- tetragonal K5Sr2As3(100) surface [I4/mmm, #139], slab thickness = 10.8 Å: PBEsol surface energy 0.38 J/m²
- NiO [Fm-3m], (110) surface, 4.3 Å film: LDA (remark: doubtful) surface energy 1.18 J/m²